{"formula": "(100) Sn3TeSe3 surface", "sg": "P21/m, No. 11", "case": "8.8 Å thick film", "xc": "LDA", "work function [eV]": 5.08}
{"formula": "(110) CaAuInGa surface", "sg": "Cmc21, No. 36", "case": "12.5 Å thick film", "xc": "GGA-PBEsol", "work function [eV]": 3.05}
{"formula": "(100) V2MoAu surface", "sg": "P4/nmm, No. 129", "case": "9.2 Å thick film", "xc": "HSE06", "work function [eV]": 3.90}
{"formula": "(11-20) RuNi2Cu surface", "sg": "R3m, No. 160", "case": "5.1 Å thick film", "xc": "r²SCAN", "work function [eV]": 4.39}